Computed values

According to HSE06 on r2SCAN geometries, an O atom (bonded to 2 Ga and 1 Zn; 3.33 Å from the defect) at an O vacancy holding one H (charge -1; as H on metal; the missing O was bonded to 2 Ga and 1 Zn; nearest metals Ga at 1.4 Å, Zn at 1.8 Å, Ga at 2.2 Å, Ga at 3.1 Å and Ga at 3.2 Å) in amorphous GaZnO_x (Ga/Zn = 2/1) (remark: such values missed their lab check; a learned potential made the glass; metals trap two of the electrons) has a quadrupole coupling C_Q of ¹⁷O of 5.64 MHz. According to r2SCAN, an O atom (bonded to 1 In and 2 Zn; 3.40 Å from the defect) at an O vacancy (charge 0; the missing O was bonded to 2 In and 1 Ga; nearest metals In at 1.3 Å, In at 1.9 Å, Ga at 2.6 Å, Zn at 3.1 Å and In at 3.9 Å) in amorphous 4:1:1 indium-gallium-zinc oxide (remark: such values missed their lab check; a learned potential made the glass) has a quadrupole coupling C_Q of ¹⁷O of 5.45 MHz and a field-gradient asymmetry η of 0.07.